DFT results

Crystal  Case  Functional  Remark  Change in the vacuum level from the unmodified surface, with potentials aligned deep in the slab [eV]
hydroxylated rutile SnO2(110), with 4.7 terminal OH and 4.7 bridging OH per nm², after adsorbing 0.8 HCl per nm²  1.29 nm^2 surface supercell  RPBE//r2SCAN+rVV10  sensitive to the slab's thickness  0.03
Br-exchanged Si(110):H (one H per top Si atom) with 4.8 H per nm² converted to Br  1.25 nm^2 surface supercell  rev-vdW-DF2//r2SCAN+rVV10  r2SCAN+rVV10 missed its lab check on level shifts  0.68
initially bare monoclinic ZrO2(-111), after adsorbing 1.5 HF per nm²  1.33 nm² cell  rev-vdW-DF2//r2SCAN+rVV10  -  -0.22
amorphous HfO$_{2}$ with 6.7 Cl per nm² put in place of OH, relative to a starting surface with 6.7 OH per nm²  1.20 nm^2 surface supercell  HSE06//r2SCAN+rVV10  a rebuilt layer, which a real surface needn't reach; one patch of a glass that a learned potential made  2.25
hydroxylated anatase TiO2(001), with 4.7 terminal OH per nm², after adsorbing 1.6 HCl per nm²  1.28 nm² cell  r2SCAN+rVV10  -  -0.15
F-bearing a-SiO$_{2}$ in a rearranged geometry after 1:2 exchange of O for F at 2.8 O sites/nm²  1.45 nm^2 surface supercell  r2SCAN+rVV10  one patch of a glass that a learned potential made  0.03
initially bare wurtzite ZnO(10-10), after adsorbing 4.5 HBr per nm²  1.34 nm² cell  RPBE//r2SCAN+rVV10  -  1.07
F/NH-terminated β-Si$_{3}$N$_{4}$(0001) surface (6.0 F and 6.0 NH per nm²) after replacement of 2.7 N atoms per nm² with 3 F each  1.50 nm^2 surface supercell  HSE06//r2SCAN+rVV10  a rebuilt layer, which a real surface needn't reach; this coverage is unstable against its neighbours, or a lower structure was missed  0.77
AlN(10-10), with one F on each top Al and one H on each top N, after adsorbing 1.1 HF per nm²  0.93 nm² cell  RPBE//r2SCAN+rVV10  -  0.03
initially bare GaAs(110), after adsorbing 11.8 Cl per nm²  1.35 nm² cell  RPBE//r2SCAN+rVV10  a rebuilt layer, which a real surface needn't reach; r2SCAN+rVV10 missed its lab check on level shifts  1.32
4H-SiC(0001), with one H on each top Si atom, after adsorbing 1.0 HF per nm²  0.98 nm^2 surface supercell  r2SCAN+rVV10  a rebuilt layer, which a real surface needn't reach; on the hexagonally stacked one of this polytype's two terraces; this method missed its lab check on level shifts  0.10
reconstructed, initially clean β-Ga$_{2}$O$_{3}$(010) slab with 2 Br substituted for each of 5.1 O atoms per nm²  1.37 nm^2 surface supercell  RPBE//r2SCAN+rVV10  a rebuilt layer, which a real surface needn't reach  0.10